Formula  Case  Functional  Remark  Relaxation energy (charge 0, from the geometry of charge -1) [eV]  Huang Rhys factor (charge 0, from the geometry of charge -1)  Effective phonon energy (charge 0, along the 0/-1 configuration coordinate) [meV]  Relaxation energy (charge -1, from the geometry of charge 0) [eV]  Huang Rhys factor (charge -1, from the geometry of charge 0)  Effective phonon energy (charge -1, along the 0/-1 configuration coordinate) [meV]
beta-Si3N4  O-vacancy pair (O(N)–V(N)), on N bonded to 3 Si at 1.73 Å on average and N bonded to 3 Si at 1.74 Å on average, magnetization 0 μB per cell at charge 0 and 1 μB per cell at charge -1, not the lowest-energy form at charge -1  r2SCAN  such values missed their lab check  0.99  20  43  0.86  18  40